First-principles data

r²SCAN gives Hf2MnCo5B2 [P4/mbm] a B 2p electron count per atom (filled states) of 2.7 and a normalized first moment of the occupied B 2p projected density of states about EF of -4.39 eV. r²SCAN gives ordered LiMg0.5Hg1.5 [P4/mmm] a nearest-neighbour Li–Hg distance of 2.84 Å and a nearest-neighbour Mg–Hg distance of 2.98 Å.